Q: What does r²SCAN give for Co8Fe7Hf (space group Pm-3m, #221)?
A: The formation energy is -0.20 eV per atom.

Q: What does r2SCAN+U give for NiCu2O3 (space group P-1, #2)?
A: The formation energy is -0.94 eV per atom.

Task: estimate the r²SCAN result for Sr2ZnO6Se (space group P21/c, #14).
Answer: formation energy -2.01 eV per atom

Q: What does r²SCAN give for La4Ni3O10 (space group Cmce)?
A: The formation energy is -2.69 eV per atom.

Q: What does r²SCAN give for NbRbO3 (space group R-3c, #167)?
A: The formation energy is -2.72 eV per atom.

Task: estimate the r²SCAN result for B6C (space group R-3m, #166).
Answer: formation energy 0.02 eV per atom

Q: What does r2SCAN+U give for Fe5KO8 (space group P4332, #212)?
A: The formation energy is -1.63 eV per atom.

Q: What does r2SCAN+rVV10 give for AuNiTe (space group C2/m, #12) (no spin)?
A: The formation energy is -0.11 eV per atom.

Q: What does r2SCAN+rVV10 give for CmPS3 (space group P-1, #2)?
A: The formation energy is -1.23 eV per atom.

Task: estimate the r²SCAN result for ReNaSiO6 (space group P-1, #2).
Answer: formation energy -2.29 eV per atom

Q: What does r²SCAN give for YCa2P (space group P4mm, #99)?
A: The formation energy is -0.83 eV per atom.

Q: What does HSE06 give for Al2MnO5 (space group C2/c, #15)?
A: The formation energy is -2.57 eV per atom.

Task: estimate the r²SCAN result for Sr3Lu2O6 (space group C2/m).
Answer: formation energy -3.25 eV per atom

Task: estimate the r2SCAN+rVV10 result for Cu2NiGeP4 (space group P1, #1).
Answer: formation energy -0.19 eV per atom

Q: What does r²SCAN give for TiCr2GeSe6 (space group Fdd2, #43)?
A: The formation energy is -0.80 eV per atom.

Task: estimate the r²SCAN result for AlGa2Fe (space group P2/m, #10).
Answer: formation energy -0.15 eV per atom